Al₆As₅Sb (space group R3), neutral missing arsenic atom (v(As)) (site 3 of 3), 48-atom cell by r2SCAN meta-GGA => total spin magnetic moment of the cell 1 μB, largest single-site spin moment (m_max) 0.090 μB
Cs₃IrO₄ (space group I4/mmm), rhodium incorporated on the iridium sublattice (Rh(Ir)), 1 in 4 by DFT (PBEsol) => total spin magnetic moment of the cell 8 μB, largest single-site spin moment (m_max) 0.950 μB
F₂MgMn₂O₈P₂ (space group P1), neutral magnesium-on-manganese antisite (Mg(Mn)) (site 1 of 2), 30-atom cell by r2SCAN meta-GGA => total spin magnetic moment of the cell 11 μB, largest single-site spin moment (m_max) 3.339 μB
GaInN₃Sc (space group C2), neutral missing indium atom (v(In)) (site 1 of 2), 36-atom cell by r2SCAN meta-GGA => total spin magnetic moment of the cell 2.936 μB, largest single-site spin moment (m_max) 0.422 μB
hexagonal La2O3 (space group P-3m1), Br substituting for O (4-fold site), 1 in 27 by DFT-LDA (remark: doubtful) => total spin magnetic moment of the cell 0.002 μB, largest single-site spin moment (m_max) 0.000 μB
SeTe₆Zn₇ (space group R3m), antimony incorporated on the tellurium sublattice (Sb(Te)) (site 4 of 6), 1 in 18 by r2SCAN meta-GGA (remark: doubtful: the moment doesn't fit the electron count, so bands are partly filled on this k-mesh) => total spin magnetic moment of the cell 0.550 μB, largest single-site spin moment (m_max) 0.081 μB
Bi₂Cs₂HgRb₂ (space group R3̄m), tin incorporated on the bismuth sublattice (Sn(Bi)), 1 in 8 by r2SCAN+D3(BJ)-ATM => total spin magnetic moment of the cell 1 μB, largest single-site spin moment (m_max) 0.220 μB
BC₄CuN₄ (space group P4̄3m), molybdenum incorporated on the copper sublattice (Mo(Cu)), 1 in 4 by HSE06 hybrid DFT => total spin magnetic moment of the cell 1 μB, largest single-site spin moment (m_max) 0.358 μB
Cd₃Mg₃S₂Se₄ (space group P3m1), chlorine incorporated on the sulfur sublattice (Cl(S)) (next to 4 Mg), 1 in 8 by PBEsol+D3(BJ) (remark: doubtful) => total spin magnetic moment of the cell 0.446 μB, largest single-site spin moment (m_max) 0.012 μB
Al₂AsGa₄Sb₅ (space group P3m1), tin incorporated on the antimony sublattice (Sn(Sb)) (site 3 of 5), 1 in 20 by r2SCAN meta-GGA (remark: doubtful: the moment doesn't fit the electron count, so bands are partly filled on this k-mesh) => total spin magnetic moment of the cell 0.556 μB, largest single-site spin moment (m_max) 0.075 μB
AgGa₂NaS₄ (space group I4̄), neutral sulfur-on-silver antisite (S(Ag)), 32-atom cell by WC => total spin magnetic moment of the cell 1 μB, largest single-site spin moment (m_max) 0.529 μB
Br₆LiNaSn₂ (space group R3), gallium incorporated on the tin sublattice (Ga(Sn)) (site 1 of 2), 1 in 6 by r2SCAN meta-GGA => total spin magnetic moment of the cell 1 μB, largest single-site spin moment (m_max) 0.351 μB
Pb3Zr2TiO9 (space group P3m1), neutral Ti-on-Pb antisite (site 2 of 3), 30-atom cell by r2SCAN meta-GGA => total spin magnetic moment of the cell 2 μB
KRhTe2 (space group P-3m1), Ru substituting for Rh, 1 in 9 by r2SCAN+rVV10 => total spin magnetic moment of the cell 0.981 μB, largest single-site spin moment (m_max) 0.461 μB
Al₂CaO₄ (space group P2₁/m), titanium incorporated on the calcium sublattice (Ti(Ca)), 1 in 4 by DFT (PBEsol) => total spin magnetic moment of the cell 2 μB, largest single-site spin moment (m_max) 1.438 μB
BC₄N₄Rb (space group I4₁/a), germanium incorporated on the boron sublattice (Ge(B)), 1 in 4 by HSE06 hybrid DFT => total spin magnetic moment of the cell 1 μB
scheelite-type LuO₄V (space group I4₁/a), calcium incorporated on the lutetium sublattice (Ca(Lu)), 1 in 4 by DFT (PBEsol) => total spin magnetic moment of the cell 0.920 μB, largest single-site spin moment (m_max) 0.083 μB
Sc2V2O7 (space group C2/m), Mn substituting for Sc, 1 in 6 by mBEEF => total spin magnetic moment of the cell 9.999 μB, largest single-site spin moment (m_max) 4.371 μB
B₄CuLi₆O₁₀ (space group P1), neutral missing lithium atom (v(Li)) (site 2 of 6), 42-atom cell by r2SCAN meta-GGA => total spin magnetic moment of the cell 1 μB, largest single-site spin moment (m_max) 0.672 μB
Ni₂O₇PV (space group Cm), chromium incorporated on the nickel sublattice (Cr(Ni)), 1 in 6 by r2SCAN+rVV10 => total spin magnetic moment of the cell 14 μB, largest single-site spin moment (m_max) 2.521 μB
As₄Cd₂Ge (space group Pnma), molybdenum incorporated on the cadmium sublattice (Mo(Cd)), 1 in 8 by HSE06 hybrid DFT => total spin magnetic moment of the cell 2 μB, largest single-site spin moment (m_max) 1.578 μB
ilmenite-type NiO₃Ti, bismuth incorporated on the titanium sublattice (Bi(Ti)), 12.5% Bi by DFT (PBEsol) (remark: not the ground state) => total spin magnetic moment of the cell 15.02 μB, largest single-site spin moment (m_max) 1.495 μB
La₄O₁₂Zr₃ (space group R3̄), chlorine incorporated on the oxygen sublattice (Cl(O)) (4-fold site), 1 in 24 by DFT (PBEsol) (remark: doubtful: the moment doesn't fit the electron count, so bands are partly filled on this k-mesh) => total spin magnetic moment of the cell 0.785 μB, largest single-site spin moment (m_max) 0.084 μB
NbSnTiV (space group F4̄3m), neutral niobium-on-titanium antisite (Nb(Ti)), 32-atom cell by r2SCAN meta-GGA (remark: doubtful: the moment doesn't fit the electron count, so bands are partly filled on this k-mesh) => total spin magnetic moment of the cell 0.816 μB, largest single-site spin moment (m_max) 2.091 μB
KAg2FeV2O8 (space group P-3), neutral V-on-Ag antisite, 42-atom cell by r2SCAN meta-GGA (remark: not the ground state) => total spin magnetic moment of the cell 15 μB, largest single-site spin moment (m_max) 3.716 μB
MgO₄S (space group Pmn2₁), lithium incorporated on the magnesium sublattice (Li(Mg)), 1 in 4 by r2SCAN+D3(BJ) => total spin magnetic moment of the cell 1 μB, largest single-site spin moment (m_max) 0.127 μB
hexagonal Ga₂S₃ (space group P6₁), manganese incorporated on the gallium sublattice (Mn(Ga)) (site 1 of 2), 1 in 12 by DFT-LDA => total spin magnetic moment of the cell 4 μB, largest single-site spin moment (m_max) 4.289 μB
H4MnPO5F (space group P-1), neutral O vacancy (site 5 of 5), 24-atom cell by vdW-DF => total spin magnetic moment of the cell 10 μB, largest single-site spin moment (m_max) 4.565 μB
wolframite-type InO₄V, zinc incorporated on the vanadium sublattice (Zn(V)), 1 in 4 by r2SCAN+D3(BJ)-ATM => total spin magnetic moment of the cell 3 μB, largest single-site spin moment (m_max) 0.791 μB
C₂NH₈Br (space group P2₁/m), selenium incorporated on the bromine sublattice (Se(Br)), 1 in 4 by MVS => total spin magnetic moment of the cell 1.002 μB, largest single-site spin moment (m_max) 0.527 μB
Al₈As₃Sb₅ (space group Pm), neutral missing aluminum atom (v(Al)) (site 4 of 6), 64-atom cell by WC (remark: doubtful) => total spin magnetic moment of the cell 0.303 μB, largest single-site spin moment (m_max) 0.069 μB
Ca2Nb2O7 (space group Fd-3m), Cu substituting for Nb, 1 in 8 by DFT (PBEsol) (remark: doubtful: the moment doesn't fit the electron count, so bands are partly filled on this k-mesh) => total spin magnetic moment of the cell 0.708 μB, largest single-site spin moment (m_max) 0.192 μB